Calculated properties

W3TeO12 (P1) | r2SCAN+rVV10 | density 7.39 g/cm³ | energy above competing phases 13 meV/atom | cohesive energy 5.86 eV/atom
Gd2Ni2Zn (P4/mbm) | r²SCAN | volume 19 Å³/atom
Mg4Ag5In (R-3m) | r²SCAN | density 6.81 g/cm³ | energy above competing phases 0 meV/atom | cohesive energy 2.55 eV/atom | states at Fermi level 0.24 per eV per atom
Ti6Ge5 (Ibam) | r²SCAN | shear modulus 93 GPa | Young's modulus 228 GPa
MgHg2Te3 (Cc) | r2SCAN+rVV10 | computed band gap 0.7 eV
orthorhombic perovskite lead(II) zirconate (Pbam) | HSE06 | least vertical distance from the electrons' band to the next, near its edge, in HSE06, up to 5 eV 0.00 eV
ThNi (Pnma), (101) slab | RPBE | adsorption energy of N by RPBE -2.79 eV
GaBi2Te (P4/mmm), (310) slab | r2SCAN+rVV10 (remark: perhaps lowered by a distortion) | surface energy 0.3 J/m2
CoGa2F9 (C2/m) | r²SCAN | formation energy -2.6 eV/atom
AlN (aluminium nitride) (F-43m) | HSE06 | magnetic moment 0.0 μB/atom
Th2Al2C3 (Pnnm) | r²SCAN | bulk modulus 149 GPa
Li2Al2SiO6 (C222) | HSE06 | formation energy -2.9 eV/atom
MgCoAs2O7 (P21/c) | r2SCAN+U | magnetic moment 0.0 μB/atom
Sc6S5 (C2/m) | r²SCAN | computed band gap 0.0 eV
PtBiSb (P213) | PBEsol | formation energy -0.4 eV/atom
Li4F3 (P4/mmm) | HSE06 | computed band gap 0.0 eV